Crystal	Symmetry	Case	Method	Result
Ag2Na3HP4O14	P-1	-	DFT (r2SCAN)	Ag 4d electron count per atom (filled states) 9.4; normalized first moment of the occupied Ag 4d projected density of states about the VBM -2.75 eV; H 1s electron count per atom (filled states) 0.4; normalized first moment of the occupied H 1s projected density of states about the VBM -8.02 eV; P 3p electron count per atom (filled states) 1.1; normalized first moment of the occupied P 3p projected density of states about the VBM -5.63 eV
ZnCuRhTi	F-43m	-	DFT (r2SCAN)	Ti 3d electron count per atom (filled states) 2.9; mean energy of the filled titanium 3d states measured from the Fermi level -2.31 eV; Rh 4d electron count per atom (filled states) 8.5; mean energy of the filled rhodium 4d states measured from the Fermi level -2.93 eV; Cu 3d electron count per atom (filled states) 9.7; mean energy of the filled copper 3d states measured from the Fermi level -3.56 eV
ZnPt2RhBa8	P2/m	-	DFT (r2SCAN)	magnetic polarization J 0.006 T; spin polarization at the Fermi level 20 %
ordered RbBr0.5Cl0.5	R-3m	-	r2SCAN+rVV10	E_above_hull 7 meV/atom; cohesive energy 3.24 eV per atom; ρ 3.17 g/cm^3
Co2ZnTe4	Fd-3m	-	hybrid DFT (HSE06)	theoretical smallest valence-to-conduction band separation at the same k-point 1.09 eV; bandgap calculated with spin–orbit coupling (SOC) 0.00 eV
BaCa2LaCu	P4/mmm	-	DFT (r2SCAN)	average QTAIM charge of Ba 0.59 e; average QTAIM charge of Ca 1.10 e; average QTAIM charge of La -0.16 e; average QTAIM charge of Cu -2.62 e
Ga4V5	I4/mmm	-	DFT (r2SCAN)	average QTAIM charge of V 0.47 e; average QTAIM charge of Ga -0.59 e
NaS3	P21/c	-	hybrid DFT (HSE06)	theoretical smallest valence-to-conduction band separation at the same k-point 1.38 eV; bandgap calculated with spin–orbit coupling (SOC) 1.38 eV
SnInIr	F-43m	193Ir Mössbauer spectroscopy	DFT (r2SCAN)	Ir isomer shift relative to Ir metal 0.12 mm/s; quadrupole splitting (QS) at the Ir site 0.00 mm/s
Pt6Sr2BAs	I4mm	-	DFT (r2SCAN)	real part of the dielectric function at 633 nm -1.4; ε″(633 nm) 24
Co3Ni3Te8	R-3m	-	DFT (r2SCAN)	theoretical energy gap 0.00 eV
GdS2H	P21/m	-	DFT (r2SCAN)	average QTAIM charge of Gd 1.96 e; average QTAIM charge of H 0.00 e; average QTAIM charge of S -0.98 e
Ru10Nb3Y3B4	Amm2	-	DFT (r2SCAN)	mean atoms-in-molecules (AIM) basin volume for Y 13.0 Å^3; mean atoms-in-molecules (AIM) basin volume for Nb 13.1 Å^3; mean atoms-in-molecules (AIM) basin volume for Ru 17.2 Å^3; mean atoms-in-molecules (AIM) basin volume for B 8.2 Å^3
Ni3S4	Fd-3m	-	DFT (r2SCAN)	plasma frequency 2.89 eV; rms electron group velocity at EF 3.56 ×10⁵ m/s; product of resistivity and mean free path 22.8 ×10⁻¹⁶ Ω m²; transport spin polarisation 65 %
Mn6SrGe6	Cmmm	-	DFT (r2SCAN)	formation energy per atom -0.17 eV per atom
UCs3S4	Cmmm	-	r2SCAN+rVV10	normalized first moment of the occupied S 3p projected density of states about the VBM -1.56 eV
C12H16N2NiO8	P-1	-	hybrid DFT (HSE06)	theoretical smallest valence-to-conduction band separation at the same k-point 4.10 eV
Ra2UPuO6	Fm-3m	-	r2SCAN+U	formation energy per atom -3.40 eV per atom
Sn2AuPd9	P4/mmm	-	DFT (r2SCAN)	imaginary dielectric function ε2 (interband only) at 3 eV 11; imaginary dielectric function ε2 (interband only) at 5 eV 5.9
Bi2Pt2TiMg	I-42d	-	DFT (r2SCAN)	shortest Ti–Pt bond length 2.68 Å; shortest Pt–Bi bond length 2.74 Å; shortest Mg–Pt bond length 2.86 Å
Tl2CuSe2O6	C2/m	-	r2SCAN+rVV10 shifted to the HSE06 gap	static refractive index n(0) 2.06; ε∞ 4.23; index of refraction at 589 nm 2.14; Δn (long-wavelength limit) 0.160; birefringence (λ = 589 nm) 0.200; V-number 15
CsNa2Be6B5O15	C2	-	DFT (r2SCAN)	DOS effective mass md* of the conduction band 0.58 mₑ; effective conduction band density of states (300 K) 1.1e+19 per cm³; energy separation to the next conduction band 1.05 eV; hole eff. mass 11 mₑ; effective hole mass for density of states calculations 9.4 mₑ; 300 K effective density of valence-band states NV 7.3e+20 per cm³
Na5AmNbP4	Cc	-	DFT (r2SCAN)	main component Vzz of the EFG tensor at Nb -3.40 ×10²¹ V/m²; niobium electric field gradient (EFG) asymmetry parameter 0.35; magnitude of the Nb quadrupole coupling constant 26.3 MHz; highest NQR transition frequency for Nb 4.34 MHz
RhCdCsF6	Imma	-	DFT (r2SCAN)	DOS effective mass md* of the conduction band 4.1 mₑ; effective conduction band density of states (300 K) 2.1e+20 per cm³; energy separation to the next conduction band 1.00 eV; hole eff. mass 4.9 mₑ; effective hole mass for density of states calculations 9.5 mₑ; 300 K effective density of valence-band states NV 7.3e+20 per cm³
LaCaB5O10	P21/c	-	DFT (r2SCAN)	magnitude of the La quadrupole coupling constant 57.6 MHz; highest NQR transition frequency for La 11.1 MHz
Ba6BiSb2As	P21/c	-	hybrid DFT (HSE06)	theoretical smallest valence-to-conduction band separation at the same k-point 1.19 eV; bandgap calculated with spin–orbit coupling (SOC) 0.92 eV; theoretical smallest direct gap including spin–orbit coupling (SOC) 0.97 eV
VW4Mo	P-3m1	-	DFT (r2SCAN)	main component Vzz of the EFG tensor at V 0.54 ×10²¹ V/m²; vanadium electric field gradient (EFG) asymmetry parameter 0.00; magnitude of the V quadrupole coupling constant 0.685 MHz; highest NQR transition frequency for V 0.147 MHz; main component Vzz of the EFG tensor at Mo 1.52 ×10²¹ V/m²; molybdenum electric field gradient (EFG) asymmetry parameter 0.00
CaAs	P-62m	-	GW (G0W0 from HSE06)	theoretical smallest valence-to-conduction band separation at the same k-point 2.01 eV; QP weight at the VBM 0.78; QP weight at the CBM 0.79
PdRhSrAs2	I-4m2	-	DFT (r2SCAN)	CIELAB lightness 74; colour parameter a* 0.00; CIE b* 12; colour coordinate C* (CIELAB) 12
CsRb2K3Cl6	C2/m	-	hybrid DFT (HSE06)	theoretical energy gap 6.38 eV
C7H5O2Cl	P21	-	r2SCAN+rVV10	elastic constant C46 -0.6 GPa
MgB2S4O16	C2/c	-	DFT (r2SCAN)	elastic constant C44 23.1 GPa; elastic constant C55 41.2 GPa; elastic constant C66 27.2 GPa; elastic constant C15 -16.9 GPa; elastic constant C25 0.4 GPa; elastic constant C35 -10.7 GPa